Q: What does ωB97X-D3(BJ) give for gaseous SiMe2(nBu) (name: butyldimethylsilicon)?
A: The shortest Si-C distance (center to ligand) is 1.881 Å, the longest Si-C distance (center to ligand) is 1.889 Å, the smallest C-Si-C angle is 109 degrees and the largest C-Si-C angle is 110 degrees.

Task: estimate the ωB97X-D3(BJ) result for gaseous SiCpH (name: (cyclopentadienyl)hydridosilicon).
Answer: shortest Si-C distance (center to ligand) 2.099 Å, longest Si-C distance (center to ligand) 2.961 Å, Si-H distance (center to ligand) 1.542 Å and Cp-Si-H angle 119 degrees

Q: What does ωB97X-D3(BJ) give for gaseous SiMe3(iPr) (name: isopropyltrimethylsilane)?
A: The shortest Si-C distance (center to ligand) is 1.876 Å, the longest Si-C distance (center to ligand) is 1.887 Å, the smallest C-Si-C angle is 109 degrees and the largest C-Si-C angle is 110 degrees.

Q: What does r²SCAN give for CSi (F-43m) (in shear on (111) along [1-10], other stresses relaxed)?
A: The shortest Si-C distance (among the unstrained crystal's neighbours, at the highest stress) is 1.84 Å and the longest Si-C distance (among the unstrained crystal's neighbours, at the highest stress) is 1.98 Å.

Q: What does ωB97X-D3(BJ) give for gaseous SiMe2F2⁺ (doublet, cation of: difluorodimethylsilane)?
A: The shortest Si-C distance (center to ligand) is 1.832 Å, the longest Si-C distance (center to ligand) is 2.143 Å, the Si-F distance (center to ligand) is 1.557 Å, the C-Si-C angle is 103 degrees, the smallest C-Si-F angle is 100 degrees and the largest C-Si-F angle is 118 degrees.

Q: What does r²SCAN give for an ordered alloy with C on 1 of 8 Si sites in Si (Fd-3m) (neutral Si7C cell of symmetry P-43m, in tension along [111], other stresses relaxed)?
A: The shortest Si-C distance (among the unstrained crystal's neighbours, at the highest stress) is 2 Å, the longest Si-C distance (among the unstrained crystal's neighbours, at the highest stress) is 2.40 Å, the shortest Si-Si distance (among the unstrained crystal's neighbours, at the highest stress) is 2.34 Å and the longest Si-Si distance (among the unstrained crystal's neighbours, at the highest stress) is 2.51 Å.